First-principles data

(0001) face of wurtzite-structure ZnO after hydroxylation, carrying 5.6 OH bridges per nm², surface Zn atom (bonded to 3 O, and to O of the adsorbate; 1.4 Å below the adsorbate-free surface's top heavy atom; one of 2 alike) beside intact adsorbed Mo(CO)6, coverage 0.92 per nm² by HSE06 ΔSCF on r2SCAN+rVV10 geometries (remark: its lab check passed, but had no case like this; the slab has an unscreened polarization field; the slab's own field lowers the top's lines by roughly 0.2 eV against the substrate's; its calibration, in a metal, may not carry over; a bond of the surface opens) -> core-level Zn 2p3/2 binding energy (from the vacuum level of the adsorbate-free surface, calibrated to one measured line) 1024.29 eV